With r2SCAN+rVV10, we obtain for a surface Si atom (bonded to 4 O, and to F of the adsorbate; 1.5 Å below the adsorbate-free surface's top heavy atom) beside intact adsorbed XeF2 on surface of dried amorphous SiO2, with exposed Si atoms under strain and 1.4 free OH per square nanometre (areal coverage of 0.69 per square nanometer) (remark: one small patch, and a learned potential made the glass; the surface is metastable, as it has a lower form; at best metastable, as a reacted form is lower) a shortest bond length Si-O of 1.71 Å, a longest bond length Si-O of 1.73 Å and a bond length Si-F (to the adsorbate) of 1.78 Å.

With r2SCAN+rVV10, we obtain for a Si atom (in C6H15O3Si; bonded to 3 O, and to 2 O of the surface) of the adsorbed product of the step O-H* + Si(OEt)4 → O-Si(OEt)3* + EtOH on OH-terminated m-HfO2(-111) (terminal OH: 2.3 nm⁻², bridging OH: 2.3 nm⁻²) (areal coverage of 0.76 per square nanometer) (remark: the product may have lower forms) a shortest bond length Si-O of 1.67 Å, a longest bond length Si-O of 1.74 Å, a shortest bond length Si-O (to the surface) of 1.64 Å, a longest bond length Si-O (to the surface) of 1.85 Å and a height above the adsorbate-free surface's top heavy atom of 0.5 Å.

Calculations on a Si atom (in C5H13O2Si; bonded to 2 O and C, and to 2 Mo of the surface) of reacted Si(nPr)(OMe)3 (split into C5H13O2Si (on Mo) and CH3O (on Mo)) on clean Mo(110) surface (areal coverage of 0.65 per square nanometer) with r2SCAN+rVV10 (remark: other products may be lower) yield a shortest bond length Si-O of 1.65 Å, a longest bond length Si-O of 1.79 Å, a bond length Si-C of 1.91 Å, a shortest bond length Si-Mo (to the surface) of 2.59 Å, a longest bond length Si-Mo (to the surface) of 2.75 Å and a height above the adsorbate-free surface's top heavy atom of 2.2 Å.